First-principles data

According to rev-vdW-DF2 with spin-orbit coupling, a 5-layer stack of WSe2 in AbA CaC BcB CaC AbA stacking (sites lettered from the bottom, anions in capitals) (remark: not checked against measurements) has an E_CBM(0.56 Γ→K) − E_vac (top side) of -4.192 eV, a CBM weight on layer 1 from the bottom of 6 %, a CBM weight on layer 2 from the bottom of 23 %, a CBM weight on layer 3 from the bottom of 42 %, a CBM weight on layer 4 from the bottom of 23 % and a CBM weight on layer 5 from the bottom of 6 %.

At the BEEF-vdW on rescaled rev-vdW-DF2 geometries level, a single Ga-for-Al substitution in the surface plane of RuAl(110) with mixed Al/Ru termination (remark: the same calculation in rev-vdW-DF2 missed its lab check on pure metals) shows a formation energy of substitutional Ga at the Al site relative to GaH3(g) − 3/2 H2(g) and Al(s) of -1.11 eV and a segregation energy ΔE_seg referenced to a like site 4.2 Å beneath the surface (negative values favour this site) of -0.50 eV.

At the r²SCAN+rVV10 level, polar o-Hf0.5Zr0.5O2 with 6.25% of the cations replaced by Sr and 3.12% of the O sites left vacant as compensation ((111) layer biaxially strained by -2%, one Hf15Zr15Sr2O62 quasirandom cell, no configurational averaging) shows an ECN(O) of 3.3 and an average first-shell bond length of O of 2.121 Å.

According to r²SCAN+rVV10, the reaction N(surface) + 3/2 F2(g) → 3 F(surface) + 1/2 N2(g) on rearranged form of bare β-Si3N4(0001), after replacing 4.0 N per nm² by 3 F each (1.50 nm² cell) (remark: not checked against measurements; a rebuilt layer, which a real surface needn't reach; its edge-sharing tetrahedra may be unusually reactive) has an average reaction energy from zero to this coverage of -14.23 eV.

At the rev-vdW-DF2//r²SCAN+rVV10 level, the removal of one surface atom as AlF3(g) on AlN(10-10), with one F on each top Al and one H on each top N, after replacing 3.2 N per nm² by 3 F each (0.93 nm² cell) (remark: not checked against measurements; a rebuilt layer, which a real surface needn't reach; an upper bound) shows a lowest-energy removal cost among the sites examined, any ligands taken off the surface of 1.74 eV.

According to r²SCAN+rVV10, a free-standing HfO2 slab (parent phase: monoclinic P21/c, orientation: (100), cation layers: 7) (bare surfaces) (remark: not checked against measurements) has a cation interlayer distance d_1,2, counted from the higher-vacuum-level face of 2.188 Å, a cation interlayer distance d_2,3, counted from the higher-vacuum-level face of 2.785 Å, a cation interlayer distance d_3,4, counted from the higher-vacuum-level face of 2.234 Å, a cation interlayer distance d_4,5, counted from the higher-vacuum-level face of 2.781 Å, a cation interlayer distance d_5,6, counted from the higher-vacuum-level face of 2.206 Å and a cation interlayer distance d_6,7, counted from the higher-vacuum-level face of 2.733 Å.

At the transition-state theory on rev-vdW-DF2//r²SCAN+rVV10 level, the reaction [C6H6N]* + W(CO)6 → [C6H6N]W(CO)5* + CO at a full inhibitor layer of aniline (bound by aniline + OH* → C6H6N* + H2O; 4.5 per nm²), less one molecule per cell, on amorphous Al2O3 with 7.2 OH per 100 Å² of surface (at a gas pressure of 10 Pa, in a 1.11 nm² simulation cell) (remark: not checked against measurements; one patch of a glass that a learned potential made; the slab has a lower form; with estimated vibrations) shows an Arrhenius activation energy for reaction from the adsorbed state (250 °C) of 2.02 eV, a decadic logarithm of the rate coefficient in s⁻¹ for reaction out of the adsorbed state at 250 °C of -7.3, a log10(k_−1/s⁻¹) for the reverse step at 250 °C of 4.8 and a log10 of the reaction probability per impingement at T = 250 °C of -20.9.

According to PBEsol on r²SCAN geometries, a lattice Ge atom given an initial recoil energy in SiGe (space group F-43m, no. 216) (E_recoil = 17.2 eV, single run, T = 0 K, N = 144 atoms, CN = 4 (Si), PKA direction [-0.08 -1 -0.75], 33° off the PKA→Si bond vector, impact parameter b = 0.6 Å to Ge 3.9 Å ahead) (remark: not checked against measurements) has a stored energy E_stored of the displacement damage after structural relaxation of 2.54 eV.

At the rev-vdW-DF2 level, Ir(CH3C(O)CC(CH3)O)(acac)2 adsorbed on Ir(111) precovered with 15.5 Si per nm² (1.61 nm² cell, acac: acetylacetonate) (remark: this method missed its lab check on clean surfaces; an adsorbed state may be short-lived) shows a formation energy referenced to solid Ir and gas-phase CH4, H2O and H2 of 14.94 eV.

At the r²SCAN+rVV10 level, free-standing h-BN monolayer with one B vacancy and one Pd adatom, at 6% biaxial tensile strain (remark: this method missed its lab check) shows an E_sheet + E_free atom − E_sheet+atom at the most stable site of 6.16 eV, a penetration transition-state energy vs. free atom of -5.59 eV, an energy of the Pd atom at its global minimum site, bulk Pd as reference of -1.72 eV, an energy at the through-sheet saddle point with respect to bulk palladium of -1.15 eV, an energy of the lowest-energy site referenced to the adatom on the pristine sheet of -4.54 eV and an energy difference between the penetration transition state and an adatom on the pristine sheet, positive if the transition state is higher of -3.97 eV.

According to r²SCAN+rVV10, a bilayer of α-In2Se3-type In2S3 (fourfold side up) on α-In2Se3-type In2S3 (fourfold side down) in AbBcA BaCcB stacking (sites lettered from the bottom, anions in capitals, in an applied vertical field D/ε0, positive upward, atoms held fixed) (remark: not checked against measurements) has a clamped-ion out-of-plane polarizability per unit area over ε_0 (derivative of the potential step with respect to the field) of 15.46 Å.

At the RPBE on r²SCAN geometries level, iridium in place of an tungsten atom in amorphous WN (site-averaged) (remark: not checked against measurements; a learned potential made the glass) shows an E_sub (vs. bulk Ir and bulk W) of 1.53 eV.

According to r²SCAN on HSE06 geometries, interstitial F next to interstitial F in α-quartz SiO2 (space group P3221) (charge -1, spin 1/2, about C1 symmetry, nucleus: F with 1 Si at 1.66 Å, part of the defect, 3.49 Å from the atom with the most spin) (remark: this charge is never the stable one; HSE06, which gave the structure, may spread the hole too far) has a net spin within the atom's Voronoi cell of 0.017 electrons.

According to r²SCAN+rVV10 on rescaled rev-vdW-DF2 geometries, one titanium atom incorporated on the silicon sublattice of CoSi at 0.6 Å below the Co/Si-terminated (100) face (remark: the same calculation in rev-vdW-DF2 missed its lab check on pure metals; the slab may have a lower magnetic state; the clean slab may be magnetic) has an E_sub (Ti replacing Si, solid Ti and Si as references) of -0.02 eV.

At the r²SCAN on HSE06 geometries level, a vacancy of O in cubic Y2O3 (space group Ia-3) (charge +1, spin 1/2, about C1 symmetry, nucleus: Y with 5 O at 2.16 to 2.29 Å, 3.71 Å from the atom with the most spin) (remark: hardly checked against measurements for such a metal; the orbital term is left out, and may be large; the isotropic part lacks core polarization) shows an isotropic hyperfine constant a of yttrium-89 of -22.7 MHz and an anisotropic ⁸⁹Y hyperfine parameter b (A∥ = a + 2b) of -4.70 MHz.

At the r²SCAN molecular dynamics level, one impact of a neutral 25 eV Ar atom on F-terminated Si(100)-(2×1) (one F per dimer atom) (incident along the normal, on a line that passes 1.28 Å from F 1.5 Å above the top and 1.26 Å from Si at the top, slab at 0 K, depths below the host's highest atom, negative above it) (remark: one trajectory, not a mean) shows a projectile KE after 1.2 fs of 25.02 eV, a projectile KE after 7.1 fs of 24.92 eV, a projectile KE after 13.1 fs of 23.92 eV, a projectile KE after 19.3 fs of 19.98 eV, a projectile KE after 20.6 fs of 19.00 eV and a projectile KE after 26.2 fs of 16.74 eV.